Calculated properties

amorphous SiO2 with 4.1 OH groups/nm², C atom (in a molecule with no bond to the surface; bonded to 3 H and Hf; C-Hf 2.24 Å) of intact adsorbed HfCp2Me2, θ = 0.69 nm⁻²
functional: r2SCAN ΔSCF on r2SCAN+rVV10 geometries
remark: its lab check passed, but had no case like this; one small patch, and a learned potential made the glass; the surface is metastable, as it has a lower form
C 1s BE (vs. E_vac of the adsorbate-free surface, one-point calibration to experiment): 287.95 eV